DFT results

We ran r2SCAN on MnCo₂Ga₃ (space group P4/mmm) and found that its second-highest principal plasma energy divided by the highest is 1, its flat-surface solar absorptance is 46 %, its luminous transmittance in daylight (10 nm film) is 29 %, its quasi-static Q_LSPR (−ε_1/ε_2) at 633 nm is 0.00, its 633 nm reflectivity is 50 % and its difference in reflectivity between polarization directions at a wavelength of 633 nm is 3 points.

When Au₂Be₃ (space group Cmcm) (wavelength: 633, thickness: 10) is calculated with r2SCAN, the second-highest principal plasma energy divided by the highest is 0.92, the 633 nm reflectivity is 71 %, the quasi-static Q_LSPR (−ε_1/ε_2) at 633 nm is 1.27, the lightness in CIE L*a*b* colour space is 85, the a* is -1 and the b* value is 15.